Calculated properties

With r2SCAN ΔSCF on r2SCAN+rVV10 geometries, we obtain for a C atom (bonded to 3 H and N; one of 2 alike) of intact adsorbed SiH3(NMe2) on bare TiN(100) (coverage 0.86 per nm²) (remark: not checked against measurements) an initial-state part of the C 1s shift (relative to C bonded to 3 H and N in gaseous SiH3(NMe2), after adding the adsorbate-free surface's work function) of -0.09 eV.
With r2SCAN ΔSCF on r2SCAN+rVV10 geometries, we obtain for a C atom (in C2H6OSSb; bonded to 3 H and C) of the adsorbed product of the step O-Sb(OEt)2* + H2S → O-Sb(OEt)(SH)* + EtOH (earlier: Sb(OEt)3 binds at O-H and loses OEt as EtOH) on α-cristobalite SiO2(101) slab with single (Q3) silanols at a coverage of 4.9 nm⁻² (coverage 0.61 per nm²) (remark: not checked against measurements; the product may have lower forms) an initial-state part of the C 1s shift (relative to C bonded to 3 H and C in gaseous Sb(OEt)3) of 0.51 eV.